Simulation summary

amorphous In-Ga-Zn oxide (In:Ga:Zn = 2:1:2), O atom (bonded to 1 In and 3 Zn; 3.55 Å from the defect) at an O vacancy with one H 2.2 Å away (charge -1; as H on metal; the missing O was bonded to 3 In and 1 Ga; the metals nearest to the vacant site are Ga at 1.6 Å, In at 2.2 Å, In at 2.5 Å, In at 2.5 Å and Ga at 3.4 Å)
functional: r2SCAN
remark: such values missed their lab check; a learned potential made the glass; it may ionize in a larger cell; metals trap two of the electrons, and in HSE06 such forms are almost never as stable as charge +1; the sign means little, as η is near 1
¹⁷O NMR quadrupolar coupling parameter C_Q: -2.44 MHz
asymmetry parameter of the nuclear quadrupole interaction: 1

the gas-phase abstraction Ni(tmeda)Cl2 + F → Ni(CH3N(CH2)CH2CH2N(CH3)CH3)Cl2 + HF, tmeda: tetramethylethylenediamine
functional: ωB97X-D3(BJ)
remark: spin-contaminated
charge on Ni in the first product from Hirshfeld population analysis: 0.20 e

In-Zn-O in the amorphous phase (In:Zn at. ratio 5:1), O atom (bonded to 3 In; 2.97 Å from the defect) at an O vacancy (charge 0; the missing O was bonded to 3 In; nearest metals In at 1.7 Å, In at 1.8 Å, In at 2.1 Å, In at 3.5 Å and In at 3.8 Å)
functional: LAK on r2SCAN geometries
remark: such values missed their lab check; a learned potential made the glass; it may ionize in a larger cell
¹⁷O NMR quadrupolar coupling parameter C_Q: 5.04 MHz

Mg diffusion along the Σ19 (331)[1-10] symmetric tilt grain boundary in fcc Al
functional: r2SCAN
remark: this method missed its lab check; may depend on the cell's width
activation energy in the easiest direction minus the bulk value: -0.36 eV
Q_gb − Q_v + E_seg (minimum over directions, E_seg < 0 for segregation): -0.63 eV

rhodium interstitial in amorphous SrTiO3, charge +1, Fermi level at mid-gap, mean over cells' lowest sites
functional: r2SCAN+rVV10 on r2SCAN geometries
remark: not checked against measurements; a learned potential made the glass
dissolution energy relative to bulk Rh: 1.27 eV
E_sol (ref. free Rh atom): -4.52 eV

a-SiO2/1L-MoS2 heterostructure, Si atom (bonded to 4 O at 1.55 to 1.66 Å; 1.6 Å from the defect's centre; 2.4 Å into the amorphous SiO2 from the interface) at an O dangling bond (backed by one Si) (charge -1; 1.5 Å into the amorphous SiO2 from the interface) in a stack
functional: r2SCAN ΔSCF on HSE06+D3(BJ) geometries
remark: atoms' shifts narrowly missed their lab check; one small model of the interface; the frozen core made Si's shifts 12% too large in test molecules
ΔE_B(Si 2p) referenced to the average line position inside the a-SiO2 layer without the defect: -2.21 eV

(110) surface of MgF2, ligand transfer F* + HBr → Br* + HF, which hands Br to a top Mg atom (originally bonded to 5 F), 1.58 nm² cell
functional: rev-vdW-DF2//r2SCAN+rVV10
remark: not checked against measurements
adsorption energy before reaction (negative if bound): -0.72 eV

IrAl in Pm-3m, Ti migration by the vacancy mechanism, on Al's site, paired with a vacancy of Al
functional: PBEsol on r2SCAN geometries
remark: not checked against measurements; activation energies built on it missed their lab check
E_m (3D): 3.47 eV
highest transition-state energy among the impurity hops, referenced to the ground-state impurity–vacancy complex: 3.47 eV

amorphous Ga-Zn oxide (Ga:Zn = 1:1), O atom (neighbours Ga at 1.85 Å (which has 4 O), Zn at 1.92 Å (4 O), Zn at 2.04 Å (5 O)), defect-free, quenched sample 2, 1 eV broadening, energy scale calibrated to ZnO's measured peak
functional: r2SCAN with half a core hole
remark: not checked against measurements; a learned potential made the glass
O K-edge XANES peak height (absolute cross section, peak 1 of 2): 1.21 Mb
σ_abs at O K-edge peak 2 of 2: 0.58 Mb

amorphous mixed oxide of indium, gallium and zinc in the atomic proportions 2:1:3, Zn atom (bonded to 4 O and 1 H; to 5 O without the defect; 1.69 Å from the defect) at interstitial H (charge -1; as H on metal; nearest metals Zn at 1.7 Å, Zn at 1.7 Å, Zn at 2.5 Å, Zn at 2.7 Å and In at 3.0 Å)
functional: HSE06 on r2SCAN geometries
remark: such values missed their lab check; a learned potential made the glass; usually not the lowest form at this charge; includes a lasting rearrangement of the glass
⁶⁷Zn NQCC (C_Q): -10.9 MHz

amorphous HfO2 and amorphous SiO2 between TiN(001) electrodes with 1.7 more O per nm², N atom (bonded to 6 Ti at 2.07 to 2.12 Å; 3.0 Å from the defect's centre; 2.1 Å into the electrode from the electrode's outer plane against the amorphous HfO2) at an N vacancy (4.2 Å into the electrode from the electrode's outer plane against the amorphous HfO2) in a stack
functional: LAK ΔSCF on r2SCAN geometries
remark: atoms' shifts narrowly missed their lab check; one small model of the interface; the stack has a lower, rebuilt form
change in the same atom's N 1s binding energy on introducing the defect: 0.10 eV

β-Ga2O3 in C2/m, Ca on Ga's site next to Li on Ga's site, charge -2, spin 1/2, on the Ga site with 4 O at a mean 1.84 Å and the Ga site with 6 O at a mean 2.00 Å, about C1 symmetry, nucleus: O with 2 Ga at 1.78 to 1.84 Å and 1 Li at 1.84 Å, 2.66 Å from the atom with the most spin
functional: HSE06
¹⁷O Fermi contact term: -11.5 MHz
electron–nuclear dipolar coupling constant T for ¹⁷O (A∥ = A_iso + 2T): -8.93 MHz
¹⁷O quadrupole coupling constant: -5.64 MHz
nuclear quadrupole coupling asymmetry η: 0.63
Voronoi atomic spin population ρ: 0.050 electrons
net s-electron spin within the atom's projector augmented-wave sphere: 0.002 electrons

Zr at the Mo/TiN coincidence phase boundary, (110) plane of Mo against the Ti-terminated (111) plane of TiN, most stable site, one solute atom per 0.98 nm², matched at 14:13 surface cells, rotated by 0.8°, TiN strained by 0.2% and -2.7%
functional: r2SCAN
remark: an idealized interface, with no sites tried inside the TiN
minimum Zr-Mo distance from the solute: 2.79 Å
minimum Zr-Ti distance from the solute: 2.83 Å
minimum Zr-N distance from the solute: 3.63 Å
net Bader charge of the Zr solute: 0.96 e
on-site moment of the Zr solute by Hirshfeld population analysis: 0.00 μB
Zr solute Voronoi volume: 17.5 Å^3

tetragonal P42/nmc phase of HfO2 with Al (6.25% of cation sites) and Gd (6.25% of cation sites), charge-balanced by vacancies on 3.12% of the O sublattice, stress-free, one quasi-random Hf28Al2Gd2O62 cell
functional: PBEsol
remark: not checked against measurements; the tetragonal cell is distorted, and is tetragonal only on average
average high-frequency dielectric constant ε_∞: 4.96

In-Ga-O in the amorphous phase (In:Ga at. ratio 1:5), Ga atom (bonded to 4 O; 2.29 Å from the defect) at an O vacancy (charge +2; the missing O was bonded to 3 Ga; nearest metals Ga at 2.1 Å, Ga at 2.3 Å, Ga at 2.7 Å, Ga at 2.7 Å and Ga at 3.8 Å)
functional: r2SCAN
remark: such values missed their lab check; a learned potential made the glass; the sign means little, as η is near 1
C_Q (e²qQ/h) of ⁷¹Ga: 26.1 MHz
asymmetry parameter of the nuclear quadrupole interaction: 0.98

OH-terminated α-cristobalite SiO2(101) with 4.9 single Si-OH groups per nm², band of the Mo-N stretch of NH2 bonded to Mo (mixed with the motion of the slab's own bonds; one mode per cell) at the reacting site after the step O-MoOCl3* + NH3 → O-MoOCl2(NH2)* + HCl (earlier: MoOCl4 binds at O-H and loses Cl as HCl), 1.6 nm² cell
functional: PBEsol
remark: not checked against measurements; the product may have lower forms; less sure, as it couples to atoms that were held
surface-normal component of the infrared intensity per cell: 0.1 km/mol

gas-phase dissociation Nb(O)H(OiPr)2⁺ (rearranged) → NbO(OiPr)2 + H⁺
functional: ωB97M-V//ωB97X-D3(BJ)
remark: not checked against measurements
dissociation energy at 0 K: 9.60 eV

m-hafnium oxide, (C_O–Ba_Hf) defect complex, charge +1, spin 1/2, on the O site with 3 Hf at a mean 2.08 Å, about C1 symmetry
functional: DD-PBE0 on HSE06 geometries
remark: this charge is never the stable one
combined contribution of all barium atoms to the net spin magnetisation: 0.01 electrons
combined contribution of all carbon atoms to the net spin magnetisation: 0.62 electrons
combined contribution of all hafnium atoms to the net spin magnetisation: 0.09 electrons
combined contribution of all oxygen atoms to the net spin magnetisation: 0.28 electrons

hexagonal gallium nitride, (In_Ga–B_Ga) defect complex, charge +1, C1 symmetry
functional: HSE06 at r2SCAN's lattice
mean separation of the defect's boron atom from 3 neighbouring nitrogen atoms: 1.522 Å

Si2H6 on Si-terminated Mo3Si(110) with 8.9 preadsorbed Si atoms per nm², 1.35 nm² cell
functional: RPBE//rev-vdW-DF2
remark: the same calculation in rev-vdW-DF2 missed its lab check on clean surfaces
binding energy to the surface (negative if bound): 0.22 eV

gallium vacancy near the interface of Al2O3 with the (110) surface of In0.5Ga0.5As, 1.0 Å into the In0.5Ga0.5As from interface 1, the upper (110) face of In0.5Ga0.5As against Al2O3, at a site bonded to 3 As + 1 O
functional: HSE06
remark: one site in one model; one charge is only metastable; the defect moves or rebonds away from this site; includes a wider rearrangement of the stack; not converged with the cell's size; this method missed its lab check; includes rebonding
configuration coordinate displacement ΔQ for the +3/+1 transition: 16.2 amu^½ Å

Ta(CH3OH)(CH3O)3(NH2) on N-terminated ε-TaN(10-11)
functional: RPBE//rev-vdW-DF2
remark: the same calculation in rev-vdW-DF2 missed its lab check
E_form (ref. Ta(s), CH4(g), H2O(g), NH3(g), H2(g)): 0.57 eV

uncoated rutile-phase SnO2(110), ordered monolayer of the phosphonic acid C11H25O3P (R-PO(OH)2 → RPO3H* + H*, R = undecyl, H* on a surface anion), 2.33 molecules per nm², 1 per cell
functional: rev-vdW-DF2
remark: not checked against measurements; sensitive to the slab's thickness; protons moved, so the layer isn't quite the equation's product
energy of reaction per attached molecule starting from the unfunctionalised substrate and the gas (negative if downhill): -4.45 eV
reaction energy per unit area relative to the uncoated surface and gas-phase molecules (negative = favorable): -10.4 eV/nm²

aqueous Hf-O scission with the HF/H3O⁺ pair as the etchant (HfF3-OHf(OH)3 cluster for HfO2), 3 further explicit waters, etchant at 1 mol/L, its parts already together, a path on which the metal first binds the new group
functional: PBE0-D3(BJ)/SMD//B3LYP-D4
remark: this method missed its lab check; the metal has fewer neighbors than in many solids, so may react far more easily than its film; the metal may hold too few waters; ωB97M-V's barriers on metals are below measured ones; forms with a further bridge, which can be much lower, were left out
ΔG‡ at 25 °C (maximum rise in G from the reactants or any prior minimum): 48.9 kJ/mol
log10 k (Eyring, per bond, k in s⁻¹, 25 °C, 1 M preassociated etchant): 4.2